DFT results

Task: estimate the HSE06 result for Ba5Al5Sn (P-6m2) (r2SCAN structure).
Answer: product ρλ of resistivity and mean free path (constant mean free path, along a) 46.6 ×10⁻¹⁶ Ω m², product ρλ of resistivity and mean free path (constant mean free path, along c) 58.5 ×10⁻¹⁶ Ω m² and product ρλ of resistivity and mean free path (constant mean free path, from the conductivity's mean over directions) 50.0 ×10⁻¹⁶ Ω m²